Calculated properties

When the gas-phase protolysis RhCp(CO)2 + CH<sub>3</sub>CH<sub>2</sub>OH → Rh(CH<sub>3</sub>CH<sub>2</sub>O)(CO)<sub>2</sub> + CpH is calculated with ωB97X-D3(BJ), the length of the first reactant's rhodium–carbon bond undergoing reaction is 2.23 Å, the Mayer bond order of the reacting Rh-C bond in the first reactant is 1.68, the Hirshfeld charge q_Rh in reactant 1 is 0.21 e, the bond distance d(H–O) (reactant 2, reacting bond) is 0.96 Å and the Mayer bond order of the reacting H-O bond in the second reactant is 0.98.
When a freestanding HfO<sub>2</sub> membrane with (112) faces and 8 cation layers, derived from the tetragonal P42/nmc polymorph (indexed on a 3.6 × 3.6 × 5.2 Å cell, with 3 × (O replaced by 2 F) on each face per 36 Å² cell) is calculated with r2SCAN+rVV10 (remark: not checked against measurements; it may have no barrier to the lower form; only metastable), the mean bond length of F bound to 1 cation (at the face with the higher vacuum level) is 1.88 Å, the mean Bader charge of F bound to 1 cation (at the face with the higher vacuum level) is -0.65 e, the average M–F_2c bond length at the higher-vacuum-level surface is 2.13 Å, the average Bader charge of F bonded to 2 cations at the surface with the higher vacuum level is -0.75 e, the average M–F_3c bond length at the higher-vacuum-level surface is 2.28 Å and the average Bader charge of F bonded to 3 cations at the surface with the higher vacuum level is -0.76 e.
We ran DFT-r2SCAN on an O atom (bonded to 1 In and 3 Zn; 3.04 Å from the defect) at an O vacancy (charge +2; the missing O was bonded to 1 In and 3 Zn; nearest metals Zn at 2.5 Å, In at 2.8 Å, Zn at 2.9 Å, Zn at 3.0 Å and Zn at 3.1 Å) in In-Zn-O in the amorphous phase (In:Zn at. ratio 1:2) (remark: such values missed their lab check; a learned potential made the glass) and found that its ¹⁷O quadrupolar coupling constant C_Q is 1.99 MHz and its quadrupolar asymmetry parameter η<sub>Q</sub> is 0.85.
We ran DFT-PBEsol on Ti at the fcc Al Σ5 (210)[001] symmetric tilt GB (one solute atom per 0.89 nm²) (remark: only its sign in r2SCAN was checked against measurements; may depend on the cell's size) and found that its Rice-Wang ΔW<sub>sep</sub> per solute, most favorable free-surface site on either side of the fracture (< 0 embrittling) is 0.23 eV.
When *NH<sub>3</sub> → *NH<sub>2</sub> + *H on Rh(111) predosed with fluorine to 11.9 atoms nm⁻² (1.01 nm² cell) is calculated with r2SCAN+rVV10//rev-vdW-DF2 (remark: not checked against measurements; the layer rearranges into a higher form than its reference, and a lower one may exist; the slab's lower magnetic state isn't used), the ΔE<sub>rxn</sub> (species adsorbed separately) is 2.02 eV.
When a SnS-type SnSiSeTe monolayer with Si and Te on top and Sn and Se on the bottom (in a form with the polar displacement turned along the zigzag axis, on the polar form's lattice) is calculated with DFT (LDA) (remark: not checked against measurements; the gap closes, so it's sensitive to the k-mesh), the ΔE vs. the polar structure is 7.11 meV per 4-atom cell.
We ran DFT-HSE06 on wurtzite Al<sub>0.67</sub>Sc<sub>0.33</sub>N co-doped with Ca (8.33% of cation sites) and Ti (8.33% of cation sites) (stress-free, one quasi-random Al24Sc16Ti4Ca4N48 cell, single domain) (remark: the same calculation in r2SCAN+rVV10 missed its lab check; uncertain, as one strain is very soft; functionals disagree widely) and found that its piezoelectric charge constant d33 is 39.4 pm/V.
When the band of the Mo-Cl stretch of Cl bonded to Mo (one mode per cell) at the reacting site after the step MoO2Cl2 → MoO2Cl* + Cl* on clean (111) surface of copper (0.9 nm² cell) is calculated with r2SCAN+rVV10 (remark: the product may have lower forms), the mean length of the bonds involved in the stretch is 2.260 Å and the interatomic force constant along the bond axis, from the Cartesian Hessian is 14.8 eV/Å².
When a 5-layer stack of H-MoTe2 in AbA BcB CaC BcB AbA stacking (sites lettered from the bottom, anions in capitals) is calculated with optB86b-vdW (remark: not checked against measurements; sensitive to the choice of valence shells), the van der Waals gap between the facing atomic planes of layers 1 and 2 from the bottom is 3.445 Å, the van der Waals gap between the facing atomic planes of layers 2 and 3 from the bottom is 3.449 Å, the van der Waals gap between the facing atomic planes of layers 3 and 4 from the bottom is 3.449 Å and the van der Waals gap between the facing atomic planes of layers 4 and 5 from the bottom is 3.445 Å.
We ran ωB97X-D3(BJ) on gaseous W(OSiH2OSiH2OSiH2OSiH2Cl)Cl4 and found that its dipole moment μ is 3.38 D.
When polar Pca2₁ HfO<sub>2</sub> with cation-site fractions of 6.25% Ca and 12.5% Nb (stress-free, one quasi-random Hf26Nb4Ca2O64 cell, uniform polarization reversal through the tetragonal structure) is calculated with DFT (LDA) (remark: not checked against measurements; the tetragonal structure is distorted), the ferroelectric switching barrier is 56.7 meV per formula unit, the energy of the switched state referenced to the as-built state, dopants staying on the same sites is -15.4 meV per formula unit and the ½ΔP on switching, c-axis component is 55.7 μC/cm2.
We ran DFT-r2SCAN on a Zn atom (bonded to 4 O at 1.99 to 2.14 Å) in Ga-Zn-O in the amorphous phase (Ga:Zn at. ratio 1:5) (defect-free, quenched sample 5) (remark: such values missed their lab check; a learned potential made the glass) and found that its ⁶⁷Zn quadrupole coupling constant (C_Q) is 19.4 MHz and its quadrupolar asymmetry parameter η<sub>Q</sub> is 0.34.
We ran DFT-r2SCAN on the O<sub>i</sub>–Sb<sub>Ge</sub> center in diamond-cubic Ge (at the measured lattice, charge +1, atom: Ge with 1 O at 1.79 Å, 2 Ge at 2.41 to 2.42 Å and 1 Sb at 2.60 Å, 1.8 Å from the defect) and found that its net Bader charge on Ge in the ground state is 0.58 e and its Bader charge difference Δq of Ge (defective minus pristine crystal) is 0.58 e.
We ran ωB97M-V/SMD//B3LYP-D4 on aqueous H<sub>2</sub>O<sub>2</sub> with HCl oxidizing the Ge-Ge bond of the germanium model cluster GeH<sub>2</sub>(OH)-GeH<sub>3</sub> (3 further explicit waters, etchant at 1 mol/L, its parts already together, multistep oxidation) (remark: this method missed its lab check; probably too high, as this functional overestimates saddles with a long O-O bond; ωB97M-V's barriers for Ge and SiGe are far above those from measured etch rates) and found that its effective activation Gibbs energy at 25 °C (maximum rise above the lowest preceding minimum, reactants and off-path minima included) is 113.3 kJ mol⁻¹ and its lg(k/s⁻¹) per bond from Eyring theory at 25 °C and c(preassociated etchant) = 1 mol/L is -7.1.
We ran PBEsol on r2SCAN+rVV10 geometries on an isolated slab with 6 metal-atom layers built from bulk ferroelectric Pca21 ZrO<sub>2</sub> in the (001) orientation (polar axis c, 1×2 cell, with 2 × (OH⁻ added on the positive face and H⁺ added on the negative face), doped with 2 Dy for Zr and 1 O vacancy per 53 Å² cell, dopants in the outermost cation layer at the polarization's positive face) (remark: not checked against measurements; includes a lasting rearrangement of the host; sensitive to the arrangement of H) and found that its doping-induced shift of the vacuum level at the positive polar face relative to that at the negative polar face is 0.20 eV.
When gaseous SeMePh⁺ (doublet, cation of: methyl(phenyl)selenium) is calculated with ωB97X-D3(BJ), the Hirshfeld charge of the selenium atom is 0.42 e, the Hirshfeld (stockholder) charge of the coordinated methyl group is 0.17 e, the Hirshfeld charge of the Ph ligand is 0.41 e, the Hirshfeld spin population on the Se atom is 0.57, the CH3 spin population (Hirshfeld) is 0.05 and the Hirshfeld spin population on the phenyl ligand is 0.38.
When F* on Si-terminated PtSi(011) (axes b < a < c, 1.3 F atoms/nm², most stable site) is calculated with rev-vdW-DF2, the h_F above the clean-surface top atomic plane is 1.49 Å, the shortest F–Si distance is 1.62 Å and the Bader effective charge of F is -0.84 e.
We ran ωB97X-D3(BJ) on the gas-phase abstraction Rh(EtCp)(CO)2 + CH3 → Rh(cyclo[C(CHCH3)CHCHCHCH])(CO)2 + CH4 and found that its ΔS‡ (298 K, 1 bar, doublet path, vs. separated reactants) is -137.5 J/(mol K) and its zero-point energy correction to the activation enthalpy from separated reactants (doublet pathway) is -3.2 kJ mol⁻¹.
We ran HSE06-D3(BJ)//r2SCAN+rVV10 on the reaction O-H* + YCp3 → O-Y(C5H5)2* + CpH (first ligand exchange) on OH-covered bixbyite Y<sub>2</sub>O<sub>3</sub>(111), bridging OH site density 3.1 per nm² (1.94 nm² cell) (remark: r2SCAN+rVV10 missed its lab check on barriers; a higher saddle may lie on the way) and found that its activation barrier from the adsorbed state is 0.80 eV, its TS energy vs. separated reactants is -1.04 eV, its reverse activation barrier measured from the adsorbed final state is 0.48 eV and its overall energy barrier including desorption (largest rise from any state to a later one) is 0.87 eV.
When an ordered monolayer of the carboxylic acid C13H10O2 (R-COOH → RCOO* + H*, R = biphenyl-4-yl, H* on a surface anion) on bare AlN(10-10) surface (3.24 molecules per nm², 1 per cell) is calculated with rev-vdW-DF2 (remark: this kind of calculation missed its lab check; such changes were mostly too negative), the change in work function after coating, taken as the vacuum-level step with band bending neglected is -1.82 eV.
When an H atom trapped in an O vacancy in amorphous In-Ga-Sn-Zn oxide (In:Ga:Sn:Zn = 2:1:1:2) is calculated with DFT-HSE06 (remark: a learned potential made the glass; not checked against measurements), the σ over sites of the H insertion energy per atom, from H<sub>2</sub> gas into the vacancy, empty charge state 0, filled charge state +1, E<sub>F</sub> = CBM is 0.31 eV and the σ over sites of the H insertion energy per atom, from H<sub>2</sub> gas into the vacancy, empty charge state +2, filled charge state +1, E<sub>F</sub> = CBM is 0.52 eV.
When gaseous BMe3(NMe3) (name: trimethyl(trimethylamine)boron) is calculated with G0W0@ωB97X-D3(BJ)//ωB97X-D3(BJ), the binding energy of occupied level 7, counted from the highest, with levels of like energy grouped is 14.4 eV, the binding energy of occupied level 8, counted from the highest, with levels of like energy grouped is 15.1 eV, the binding energy of occupied level 9, counted from the highest, with levels of like energy grouped is 16.8 eV and the binding energy of occupied level 10, counted from the highest, with levels of like energy grouped is 17.6 eV.
When an In atom (bonded to 5 O; 2.20 Å from the defect) at an O vacancy (charge +2; the missing O was bonded to 3 In; nearest metals In at 2.2 Å, In at 2.4 Å, In at 2.7 Å, Ga at 2.8 Å and Zn at 3.3 Å) in amorphous oxide with a metal composition of In:Ga:Zn = 2:3:1 is calculated with HSE06 on r2SCAN geometries (remark: such values missed their lab check, which had only other elements; a learned potential made the glass), the C_Q (e²qQ/h) of ¹¹⁵In is 224 MHz.
When C diffusion along the (10-11)[1-210] symmetric tilt grain boundary in hcp Ru is calculated with DFT-r2SCAN (remark: this method missed its lab check), the energy change on segregation from the lowest-energy site in bulk Ru (negative if energetically favourable) is -0.45 eV.